Q: What does r²SCAN give for a (100)-oriented PtNi5TaTe2 surface in C2/m?
A: The adsorption energy of whole H2O in r2SCAN is -0.16 eV.

Q: What does r²SCAN+U+rVV10 give for MgTiMoP3O12 in R3c?
A: The volume is 12.4 Å³/atom.

Q: What does r²SCAN give for PtAg6F12 in R-3?
A: The volume is 14.9 Å³/atom.

Q: What does r²SCAN+rVV10 give for Al2NaCsTe2S2 in C2/c?
A: The density is 3.39 g/cm³, the energy above competing phases is 64 meV/atom and the cohesive energy is 3.72 eV/atom.

Q: What does r²SCAN+rVV10 give for CaLaSbO in P4/nmm?
A: The density is 5.39 g/cm³, the energy above competing phases is 17 meV/atom, the cohesive energy is 5.40 eV/atom and the states at Fermi level is 0.01 per eV per atom.

Task: estimate the r²SCAN+U result for InFe15GdSi15O48 in P1.
Answer: magnetic moment 0.34 μB/atom

Q: What does r²SCAN+rVV10 give for Mo3WCu8Te16 in P-4m2?
A: The density is 6.49 g/cm³, the energy above competing phases is 48 meV/atom and the cohesive energy is 3.66 eV/atom.

Task: estimate the r²SCAN result for LuGdCaO4 in Pnma.
Answer: shear modulus 67 GPa and Young's modulus 169 GPa